Computed values

bilayer with PdS2 on top of HfS2; r²SCAN+rVV10 with HSE06 band edges; Ec(PdS2) - Ec(HfS2): 0.844 eV
bilayer with WSSe on top of WSeS; r²SCAN+rVV10 with HSE06 band edges; Ec(WSSe) - Ec(WSeS): 0.659 eV
bilayer with MoO3 on top of HfNCl; r²SCAN+rVV10 with HSE06 band edges (remark: unreliable, as it has next to no gap); Ec(MoO3) - Ec(HfNCl): -2.48 eV
PtTeSe on MoSe2; r²SCAN+rVV10 with HSE06 band edges; Ec(PtTeSe) - Ec(MoSe2): -0.623 eV
bilayer with ZrSe2 on top of W0.75Mo0.25Te2; r²SCAN+rVV10 with HSE06 band edges (remark: unreliable, as it has next to no gap); Ec(ZrSe2) - Ec(Mo0.25W0.75Te2): -1.16 eV
bilayer with In2Se3-oct on top of BiOI; r²SCAN+rVV10 with HSE06 band edges; Ec(In2Se3-oct) - Ec(BiOI): -0.580 eV
bilayer with TeO2 on top of GaSe; r²SCAN+rVV10 with HSE06 band edges; Ec(TeO2) - Ec(GaSe): 0.388 eV
bilayer with Sb2Te3 on top of MoS2; r²SCAN+rVV10 with HSE06 band edges; Ec(Sb2Te3) - Ec(MoS2): -0.380 eV
PtTeSe on Mo0.25W0.75Te2; r²SCAN+rVV10 with HSE06 band edges; Ec(PtTeSe) - Ec(Mo0.25W0.75Te2): -0.659 eV
bilayer with SiH on top of In2Se3-tet; r²SCAN+rVV10 with HSE06 band edges; Ec(SiH) - Ec(In2Se3-tet): 1.37 eV
SiH on Sb2Te3; r²SCAN+rVV10 with HSE06 band edges; Ec(SiH) - Ec(Sb2Te3): 1.80 eV
bilayer with PtSeS on top of HfSe2; r²SCAN+rVV10 with HSE06 band edges; Ec(PtSeS) - Ec(HfSe2): 0.168 eV
In2Se3-tet on GaS; r²SCAN+rVV10 with HSE06 band edges; Ec(In2Se3-tet) - Ec(GaS): -0.460 eV
bilayer with MoTeS on top of WSSe; r²SCAN+rVV10 with HSE06 band edges; Ec(MoTeS) - Ec(WSSe): -1.36 eV
bilayer with PtSe2 on top of PtS2; r²SCAN+rVV10 with HSE06 band edges; Ec(PtSe2) - Ec(PtS2): 0.110 eV
CdI2 on PtO2; r²SCAN+rVV10 with HSE06 band edges; Ec(CdI2) - Ec(PtO2): 1.16 eV